| formula | symmetry | method | result |
|---|---|---|---|
| tetragonal GeBiO₂I | I4mm | PBEsol | volume 19.7 Å³/atom |
| tetragonal In₂AuSc₃ | P4/mmm | PBEsol | lowest optical phonon at the zone centre (negative if imaginary) 61.90 cm⁻¹ |